First-principles data

Task: estimate the GGA-PBE result for MgIn2O4 (space group I4/mmm) (on the lattice of MgLa2O4).
Answer: mean distance to the nearest neighbour 2.047 Å and mean distance from the In site to its 9 nearest neighbours 2.672 Å

Task: estimate the GGA-PBEsol result for Zr2N (space group P42/mnm) (-4.5% biaxial strain in the (001) plane, other dimensions held).
Answer: mean distance to the nearest neighbour 2.140 Å, shortest distance from N to its first shell of neighbours 2.140 Å and longest distance from N to its first shell of neighbours 2.212 Å

Q: What does GGA-PBE give for AuAg9In2 (space group Cmmm) (+3.38% shear strain between [001] and [010])?
A: The mean distance to the nearest neighbour is 2.929 Å, the shortest distance from Ag to its first shell of neighbours is 2.909 Å and the longest distance from Ag to its first shell of neighbours is 3.045 Å.

Q: What does LDA give for RbAu5 (space group P6/mmm) (on the lattice of BaAu5)?
A: The mean distance to the nearest neighbour is 2.854 Å and the mean distance from the Rb site to its 18 nearest neighbours is 3.500 Å.